r2SCAN predicts that CoOsBaO6 (P312) has a CBM effective mass of 1.59 m_e.
r²SCAN+D3(BJ)-ATM predicts that a neutral P interstitial in InAl3P4 (P-4m2) (64-atom cell, from the pure elements) has a formation enthalpy of 3.6 eV.
r2SCAN predicts that Al(Si) in GaIr2Sr2Si (P4mm) (1 of 4 replaced) has an electronic DOS in a window of about ±0.4 eV centered on the Fermi energy of 0.421 states/eV per atom.
r2SCAN predicts that Ag substituting for Ca (8-fold site) in Ca4IrO6 (R-3c) (1 in 16) has a substitution energy of 6.2 eV.
r²SCAN+SOC gives Ga(In) in InLa7 (Fm-3m) (1 of 4 replaced) a substitution energy of 0.4 eV.
r2SCAN predicts that TiNbCSn (P-6m2) has an electronic DOS in a window of about ±0.4 eV centered on the Fermi energy of 0.518 states/eV per atom.
WC gives PtTa (P4/nmm) an electronic DOS in a window of about ±0.2 eV centered on the Fermi energy of 0.480 states/eV per atom and an average electron speed at the Fermi level of 5.140 10⁵ m/s.
r2SCAN gives the (010) surface of Hg3STe2 (Imm2) (6.7 Å film) an E_surf of 0.2 J/m2.
WC gives Zn2MgHgTe4 (Pm) a heat of formation of -0.4 eV per atom.
HSE06 predicts that a (100) slab of Zn2SnSb2 (I4cm) (t_film = 16.6 Å) has a theoretical E_gap of 0.0 eV.
HSE06 gives S(C) in hexagonal tungsten carbide (P-6m2) (1 of 18 replaced) an electronic DOS in a window of about ±0.4 eV centered on the Fermi energy of 0.088 states/eV per atom.
r2SCAN predicts that Pt2HfO6 (P-31m) (remark: doubtful) has a hole effective mass mh* harmonically averaged over directions of 2.168 m_e.
v2-sregTM gives Ir2Nb (I4_1/amd) an electronic DOS in a window of about ±0.4 eV centered on the Fermi energy of 0.606 states/eV per atom.
r2SCAN gives a neutral V-on-Pd antisite (14-fold site) in V3Pd4 (P6/mmm) (28-atom cell) an electronic DOS in a window of about ±0.4 eV centered on the Fermi energy of 0.873 states/eV per atom.
r2SCAN predicts that Ag16La4Ca4Si15Ge (I4mm) has an electronic DOS in a window of about ±0.4 eV centered on the Fermi energy of 0.267 states/eV per atom.
r2SCAN gives P(Te) in RhGeTe (Pbca) (1 of 8 replaced) a unit cell dimension a of 6.355 Å, a cell length b of 6.370 Å, a c-axis length of 11.49 Å, an average nearest-neighbor distance at the 4-coordinate dopant site of 2.522 Å and a volume change per atom of -2.373 %.
When HgS (α (cinnabar, hexagonal), P3121) is measured, the band gap is 2.0 eV. sX-LDA predicts that HgS (mercuric sulfide) (Pmmn) has a theoretical E_gap of 0.6 eV.
r2SCAN predicts that a (110) slab of BiNbO4 (bismuth niobate) (Cmc2_1) (t_film = 7.6 Å) has a conduction band minimum below the vacuum level of 4.1 eV.
MS-PBEl predicts that Sb(Te) (site 4 of 6) in HgCd6SeTe6 (R3m) (1 of 18 replaced) (remark: doubtful: it includes the strain energy of another functional's geometry) has a substitution energy of 1.1 eV.
HSE06 predicts that La6BiSe5 (C2/m) (remark: doubtful: it includes the strain energy of another functional's geometry) has a heat of formation of -2.0 eV per atom.
r2SCAN predicts that the (010) surface of Mg2Si (Pnma) (6.3 Å film) has an electronic DOS in a window of about ±0.2 eV centered on the Fermi energy of 0.331 states/eV per atom.
PBEsol gives Ge(C) in Zr8C3N4O (R-3m) (1 of 6 replaced) a substitution energy of 3.6 eV.
HISS predicts that BiNiO4 (I4_1md) (remark: doubtful) has a theoretical E_gap of 1.7 eV.
PBEsol predicts that TaCu2LiSe2S2 (P2) has a polycrystalline shear modulus in the Voigt-Reuss-Hill approximation of 14.04 GPa, a Young's modulus (Voigt–Reuss–Hill average) of 35.48 GPa, a maximum phonon frequency at Γ (simulation cell) of 423.5 1/cm, an energy relative to the composition-weighted average of LiCu2TaSe4 and LiCu2TaS4 in their P-42m forms of -3.596 meV atom⁻¹, a Poisson's ratio (Voigt–Reuss–Hill average) of 0.263 and a polycrystalline longitudinal sound velocity of 3.014 km/s.